First-principles data

Within DD-PBE0 on HSE06 geometries, Sn substituting for Hf neighboring Si substituting for Hf (Sn_Hf–Si_Hf) in monoclinic HfO2 (charge +1, spin 1/2, about C1 symmetry, nucleus: Si with 4 O at 1.64 to 1.67 Å, part of the defect, 2.84 Å from the atom with the most spin) (remark: the isotropic part lacks core polarization) is found to have a Si-29 contact hyperfine constant of 15.9 MHz and a ²⁹Si anisotropic hyperfine parameter b (with A∥ = a + 2b) of -0.61 MHz.

the surface formed by adsorbing HBr on bare Cu2O(111) at an areal density of 2.4 nm⁻² (1.24 nm² supercell) was studied in HSE06//r²SCAN+rVV10 (remark: a rebuilt layer, which a real surface needn't reach), where its vacuum potential energy step change from the unmodified surface, relative to the deep-slab potential equals 0.43 eV.

An O atom (of a hydroxyl; neighbours Ga at 1.87 Å (which has 4 O), Ga at 2.06 Å (5 O); H at 0.972 Å; 0.97 Å from the defect) at interstitial H (charge +1; as a hydroxyl; nearest metals Ga at 2.4 Å, Ga at 2.5 Å, Ga at 2.6 Å, Ga at 2.8 Å and Ga at 3.1 Å) in non-crystalline In-Ga oxide of metal composition In:Ga = 1:5 was studied in r2SCAN (remark: such values missed their lab check; a learned potential made the glass; includes a lasting rearrangement of the glass), where its ¹⁷O quadrupole coupling constant (C_Q) equals 6.99 MHz and its asymmetry parameter of the nuclear quadrupole interaction equals 0.71.

A H interstitial neighboring Mo substituting for W (H_i–Mo_W) in 2H-WSe2 (P63/mmc) (2H phase, experimental lattice parameters, +1 charge state, Cs symmetry) was studied in PBEsol, where its average H–W bond length over 3 bonds to the defect H equals 1.913 Å.

perovskite-type BaTiO3 co-doped on the Ba sublattice with 1 Bi and 1 Na per 8 formula units (lowest-energy configuration found, relaxed to zero stress, space group Cm) was studied in DD-PBE0 on r²SCAN+rVV10 geometries (remark: not checked against measurements; functionals give different space groups), where its computed bandgap equals 3.37 eV.

gaseous CuHF (name: fluorohydridocopper) was studied in binary-encounter-Bethe (BEB) theory on Hartree-Fock orbitals with an ωB97M-V threshold (remark: not checked against measurements), where its total electron-impact ionization cross section at 15 eV equals 0.457 Å², its total electron-impact ionization cross section at 20 eV equals 1.33 Å², its total electron-impact ionization cross section at 30 eV equals 2.73 Å², its total electron-impact ionization cross section at 50 eV equals 4.03 Å², its total electron-impact ionization cross section at 70 eV equals 4.51 Å² and its total electron-impact ionization cross section at 100 eV equals 4.67 Å².

Within r²SCAN ΔSCF, an In atom (with a share of the trapped electrons; neighbours O at 2.17, 2.18, 2.18 and 2.33 Å; nearest metal Ga at 2.68 Å; 1.81 Å from the defect) at an O vacancy (charge 0; the missing O was bonded to 1 In, 2 Ga and 1 Zn; nearest metals Ga at 1.8 Å, In at 1.8 Å, Zn at 2.5 Å, Ga at 2.5 Å and Ga at 3.5 Å) in amorphous phase of In-Ga-Zn-O with 3:2:1 cation stoichiometry (remark: not checked against measurements; a learned potential made the glass) is found to have an In 3d BE shift vs. mean In BE of the defect-free film of -0.07 eV.

B substituting for Mo (B_Mo) in α-MoO3 (optimal growth conditions for doping, B at -4.79 eV and Mo at -4.98 eV on a chemical-potential scale where the pure elements are 0) was studied in r²SCAN+rVV10 with HSE06 band edges (remark: not checked against measurements), where its E_f(q = +2, EF = E_VBM) equals 1.47 eV, its E_f(q = +1, EF = E_VBM) equals 2.10 eV, its E_f(q = 0, EF = E_VBM) equals 4.09 eV, its E_f(q = -1, EF = E_VBM) equals 6.55 eV, its E_f(q = -2, EF = E_VBM) equals 9.93 eV and its E_f(q = -3, EF = E_VBM) equals 11.65 eV.

Within r2SCAN, interstitial O near the interface of SiO2 on Si0.5Ge0.5(001) strained to Si (0.8 Å into the Si0.5Ge0.5 from interface 2, bonded to 2 Si at charge 0, bonded to 2 Si at charge -2) (remark: one site in one model; one charge is only metastable; the defect moves or rebonds away from this site; not converged with the cell's size; its depth differs with its charge; the same calculation in HSE06 missed its lab check) is found to have a (0/-1) charge transition level above the VBM of Si0.5Ge0.5 of 2.64 eV and a (0/-2) charge transition level above the VBM of Si0.5Ge0.5 of 1.57 eV.

Within r²SCAN+rVV10, a bilayer of GaSe-type GaInTe2 (Te-In-Ga-Te from the bottom) on GaSe-type GaInTe2 (Te-Ga-In-Te from the bottom) with its upper layer shifted 5/12 of the cell's long diagonal from AbbA AbbA stacking (sites lettered from the bottom, anions in capitals, AbbA BccB is at 1/3) (remark: not checked against measurements) is found to have a stacking energy relative to AbbA BccB of 10.57 meV per unit cell, an interlayer distance between facing atomic planes of 3.516 Å and a Δφ (electrostatic potential in vacuum, above minus below) of -16.2 mV.

Within r²SCAN+rVV10, a C atom (bonded to 2 C and F) of intact adsorbed hexafluorobutadiene on bare MgO (100) substrate (surface coverage 0.71 nm⁻²) (remark: at best metastable, as a reacted form is lower) is found to have a shortest C-C bond distance of 1.34 Å, a maximum C–C bond length of 1.43 Å, a r(C-F) of 1.37 Å and a height h above the top non-H atom of the adsorbate-free slab of 3.6 Å.

Within r²SCAN-D4/SMD//B3LYP-D4, the reaction Si(OH)3(N(CH3)(SiH3)) + HF → SiH3(NHCH3) + SiF(OH)3 in aqueous solution (1 M undissociated species in pure water, implicit solvent only) (remark: checked against only a few measurements; the continuum hydrates HF too weakly) is found to have a reaction free energy at 25 °C of -84.4 kJ/mol.

Within LAK on r²SCAN geometries, an O atom (bonded to 1 In, 1 Ga and 1 Zn; to 2 In, 1 Ga and 1 Zn without the defect; 3.03 Å from the defect) at interstitial H (charge +1; as a hydroxyl; nearest metals Ga at 2.4 Å, In at 2.6 Å, Zn at 2.9 Å, In at 3.1 Å and In at 3.2 Å) in amorphous phase of In-Ga-Zn-O with 5:1:6 cation stoichiometry (remark: such values missed their lab check; a learned potential made the glass) is found to have a ¹⁷O quadrupole coupling constant (C_Q) of -3.40 MHz.

Within PBE0-D3(BJ)/SMD//B3LYP-D4, the aqueous cleavage of the Si-Si bond of SiF-Si at a corner of a ten-atom cage cut from silicon and capped with H, as on a (111) face (a cluster model of silicon) by F⁻ with NH4⁺ (3 further explicit waters, etchant at 1 mol/L, its parts already together, associative path) (remark: this method missed its lab check; the change with temperature is unreliable; B3LYP-D4 and ωB97M-V disagree, so the saddle may be misplaced) is found to have a decadic logarithm of the Eyring–Polanyi rate per bond in s⁻¹ at 80 °C with the pre-formed etchant complex at 1 mol dm⁻³ of -2.6.

A free-standing 0.92 nm diameter [100] nanowire of Ru2Al3 (I4/mmm) (15 atoms per repeat, as Al9Ru6) was studied in PBEsol on rescaled r²SCAN geometries, where its electronic density of states at the Fermi energy, N(EF) equals 0.424 states/(eV atom).

In on Ge's site in Ge4SeS3 (P-1) (an ordered alloy, on the 2i site with 3 S neighbours at a mean 2.44 Å, in the growth that favours it most, with chemical potentials relative to the elements of -1.13 eV for In and 0 eV for Ge) was studied in r²SCAN+rVV10 with HSE06 band edges (remark: not checked against measurements), where its E_f(q = 0, EF = E_VBM) equals 0.88 eV, its E_f(q = -1, EF = E_VBM) equals 1.49 eV and its formation energy for EF in the middle of the band gap equals 0.68 eV.